First-principles data

r²SCAN gives CsGaH3 in C2/m a V/N of 19.8 Å³/atom.
r2SCAN+rVV10 gives Bi2InS4 in Pbam a net magnetic moment μ of 0.00 Bohr magnetons per atom.